Calculations on LiMnOs3 in P212121 with DFT-r2SCAN yield a net spin moment of 0.0 Bohr magnetons per atom.
Calculations on Al2WN4 in I-42d with DFT-r2SCAN yield a net spin moment of 0.0 Bohr magnetons per atom.
With r²SCAN+rVV10, we obtain for (O2)6Al12(F2)F46 in P-1 (remark: the magnetic order is undecided) a net spin moment of 0.0 Bohr magnetons per atom.
Calculations on V5Mn2Zn3 in P4/nmm with DFT-r2SCAN (remark: the magnetic order is undecided) yield a net spin moment of 0.3 Bohr magnetons per atom.
With DFT-r2SCAN, we obtain for Li2NiMo3N6 in P63/mcm, No. 193 a net spin moment of 0.0 Bohr magnetons per atom.
Calculations on SrSc2TiS6 in Cmcm, No. 63 with DFT-r2SCAN yield a net spin moment of 0.0 Bohr magnetons per atom.
With r²SCAN+rVV10, we obtain for CoScVS4 in C2/m, No. 12 a net spin moment of 0.0 Bohr magnetons per atom.
With r²SCAN+rVV10, we obtain for Sr2SnC3 in Pmm2 a net spin moment of 0.0 Bohr magnetons per atom.
With r²SCAN+U+rVV10, we obtain for Mn2Sn2O5 in Cmcm, No. 63 a net spin moment of 0.0 Bohr magnetons per atom.
With r²SCAN+U+rVV10, we obtain for NaVWI6 in P42/m, No. 84 a net spin moment of 0.0 Bohr magnetons per atom.
Calculations on Zn2GaMoO5 in R3m, No. 160 with r²SCAN+U yield a net spin moment of 0.0 Bohr magnetons per atom.
With r²SCAN+U, we obtain for Ba11Fe6O8(AsO4)8 in C2/m, No. 12 a net spin moment of 0.0 Bohr magnetons per atom.
With DFT-r2SCAN, we obtain for Y2MgRuO6 in P21/m, No. 11 (remark: the magnetic order is undecided) a net spin moment of 0.0 Bohr magnetons per atom.
With r²SCAN+rVV10, we obtain for ZrW2O7 in P-1, No. 2 a net spin moment of 0.0 Bohr magnetons per atom.
With r²SCAN+rVV10, we obtain for MgSiO2(CO3) in C2, No. 5 a net spin moment of 0.0 Bohr magnetons per atom.
Calculations on CuNi2PtO5 in Imma, No. 74 with r²SCAN+U (remark: the magnetic order is undecided) yield a net spin moment of 0.1 Bohr magnetons per atom.
With r²SCAN+U, we obtain for FePO4 in P-1, No. 2 a net spin moment of 0.0 Bohr magnetons per atom.
With DFT-r2SCAN, we obtain for ScCrO2 in P2/c, No. 13 a net spin moment of 0.0 Bohr magnetons per atom.
Calculations on Ta2NiO4Se2 in P-1, No. 2 with r²SCAN+rVV10 yield a net spin moment of 0.0 Bohr magnetons per atom.
Calculations on Zn2NiO4 in P4122 with r²SCAN+U yield a net spin moment of 0.0 Bohr magnetons per atom.
Calculations on Pr3CoO6 in Cmc21, No. 36 with r²SCAN+U (remark: 4f moments left out) yield a net spin moment of 0.4 Bohr magnetons per atom.
With DFT-r2SCAN, we obtain for FeCo3BeB in C2, No. 5 a net spin moment of 1.2 Bohr magnetons per atom.
With DFT-r2SCAN, we obtain for Al2Hf3N5 in C2/m a net spin moment of 0.0 Bohr magnetons per atom.
With DFT-r2SCAN, we obtain for AgThNTe in P4/nmm, No. 129 a net spin moment of 0.0 Bohr magnetons per atom.
With DFT-r2SCAN, we obtain for TiMo6Mn in R-3m, No. 166 a net spin moment of 0.2 Bohr magnetons per atom.
Calculations on CuGaO in C2/m, No. 12 with DFT-r2SCAN yield a net spin moment of 0.0 Bohr magnetons per atom.
Calculations on Ca3NiSi6 in R3m with DFT-r2SCAN yield a net spin moment of 0.0 Bohr magnetons per atom.
With r²SCAN+rVV10, we obtain for Ta(CN2)N in Pmn21, No. 31 a net spin moment of 0.0 Bohr magnetons per atom.
With r²SCAN+U, we obtain for Mg11Ni2Mn7Ge10O40 in R-3m, No. 166 a net spin moment of 0.0 Bohr magnetons per atom.
Calculations on NiCrF7 in I4/m, No. 87 with r²SCAN+U+rVV10 (remark: the magnetic order is undecided) yield a net spin moment of 0.3 Bohr magnetons per atom.
Calculations on KCu2Cl4F in P21/c with r²SCAN+rVV10 yield a net spin moment of 0.0 Bohr magnetons per atom.
Calculations on CaMgFeTe3 in Pm, No. 6 with DFT-r2SCAN yield a net spin moment of 0.0 Bohr magnetons per atom.